Q: What does PBEsol give for antiperovskite Ca$_3$SnO (uniaxial strain ∥ [111]: -3%)?
A: The lowest Γ-point phonon frequency excluding acoustic modes (imaginary reported as negative) is 112.6 cm^-1.

Task: estimate the PBEsol result for zinc-blende InP (F$\bar{4}$3m) (biaxial ε$_∥$ = -2.25%, (110) plane).
Answer: lowest Γ-point phonon frequency excluding acoustic modes (imaginary reported as negative) 303.6 cm^-1, average κ$_L$ at 300 K 56.60 W/mK and mean phonon thermal conductivity κ$_{ph}$ at 300 K, excluding phonon-isotope scattering 57.17 W/mK
When unstrained InP (zincblende, F-43m) is measured, the thermal conductivity is 0.7 W/(cm K) (300 K).